Computed values

HSE06 predicts that Fe on Si's site in diamond cubic Si (Fd-3m) (charge 0, spin 2, about Cs symmetry, nucleus: Fe with 4 Si at 2.39 to 2.44 Å, part of the defect and with the most spin) (remark: transition-metal guests' couplings missed their lab check; the orbital term is left out, and may be large) has an isotropic ⁵⁷Fe hyperfine coupling a of -6.09 MHz and an axial ⁵⁷Fe hyperfine coupling b (A∥ = a + 2b) of -1.17 MHz.
DD-PBE0 on HSE06 geometries predicts that a Fe-on-In substitution in bixbyite In2O3 (Ia-3, cubic) (charge 0, spin 5/2, on the In site with 6 O at a mean 2.19 Å, about C2 symmetry, nucleus: Fe with 6 O at 2.02 to 2.16 Å, part of the defect and with the most spin) (remark: transition-metal guests' couplings missed their lab check; the orbital term is left out, and may be large) has an isotropic ⁵⁷Fe hyperfine coupling a of -20.7 MHz and an axial ⁵⁷Fe hyperfine coupling b (A∥ = a + 2b) of -0.05 MHz.
HSE06 gives Fe on Zr's site in monoclinic ZrO2 (P21/c) (charge 0, spin 2, about C1 symmetry, nucleus: Fe with 6 O at 1.82 to 2.31 Å, part of the defect and with the most spin) (remark: transition-metal guests' couplings missed their lab check; the ground state is unsure; the orbital term is left out, and may be large) an isotropic ⁵⁷Fe hyperfine coupling a of -15.4 MHz and an axial ⁵⁷Fe hyperfine coupling b (A∥ = a + 2b) of 2.91 MHz.